{"formula": "ZrRhNiCu intermetallic", "sg": "No. 47", "case": "+3% uniaxial strain parallel to [001]", "xc": "PBEsol", "volume [Å³/atom]": 13.9}
{"formula": "sodium rhodium sulfide NaRhS2", "sg": "No. 164", "case": "+2% uniaxial strain parallel to [11-20]", "xc": "r²SCAN", "volume [Å³/atom]": 17.9}
{"formula": "Mg3HgS4", "sg": "P-43m", "case": "-0.75% uniaxial strain along [001]", "xc": "PBEsol", "volume [Å³/atom]": 23.2}
{"formula": "Cs3RbTe2", "sg": "P-4m2", "case": "at 0.5 GPa", "xc": "r2SCAN+D3(BJ)-ATM", "volume [Å³/atom]": 54.8}